Calculated properties

* Hf4GeSi [I422]: r2SCAN meta-GGA DOS at the Fermi level (SOC included) 0.37 per eV per atom
* LaMn₃Si₂ [C2/m, #12]: r2SCAN meta-GGA average net Bader charge per La atom 1.45 e, average net Bader charge per Mn atom 0.29 e, average net Bader charge per Si atom -1.16 e
* PScV [Pnma, #62]: r2SCAN meta-GGA DOS(EF) 0.51 per eV per atom
* SrMgAg4In2 [R-3m]: r2SCAN meta-GGA hyperbolic bandwidth 0.00 eV, average interband contribution to Im(ε) in the 800–2500 nm range 31
* Sb₂Sr₃ [Pnma, #62]: r²SCAN+rVV10 formation energy per atom -1.3 eV per atom
* ordered ScIn₀.₂₅Al₀.₇₅ [Pmma, #51]: r2SCAN meta-GGA shortest Sc–Al distance 2.94 Å, shortest Sc–In distance 3.02 Å
* Sc6Ga2CN [Fm-3m]: r2SCAN meta-GGA Sc 3d projected DOS at the Fermi level (states/eV per Sc atom) 0.56, Ga 4s projected DOS at the Fermi level (states/eV per Ga atom) 0.001, Ga 4p projected DOS at the Fermi level (states/eV per Ga atom) 0.008, C 2p projected DOS at the Fermi level (states/eV per C atom) 0.020, N 2p projected DOS at the Fermi level (states/eV per N atom) 0.015
* BaIrO₆Sc [P312, #149]: r2SCAN meta-GGA absolute local spin moment on Ir including SOC 0.65 Bohr magnetons